crystal  space group  theory  result
BiMn2InO6  R3  DFT-HSE06  magnetic moment 0.8 μB per atom
cubic cesium germanium chloride  Pm-3m, No. 221  DFT-PBEsol  computed smallest direct gap 0.536 eV